Within r²SCAN, the 193Ir Mössbauer spectrum of monoclinic Ba2CaIr3O12 (C2/m) is found to have a mean isomer shift against Ir metal of 0.81 mm/s.
Within r²SCAN, the 193Ir Mössbauer spectrum of tetragonal FeIr3Al4 (P4/mmm) is found to have a mean isomer shift against Ir metal of -0.35 mm/s.
Within r²SCAN, the 193Ir Mössbauer spectrum of tetragonal CoIr5Ga4 (P4/mmm) is found to have a mean isomer shift against Ir metal of -1.06 mm/s.
The 193Ir Mössbauer spectrum of tetragonal La2CoIr4As3 (P-4m2) was studied in r²SCAN, where its mean isomer shift against Ir metal equals -0.41 mm/s.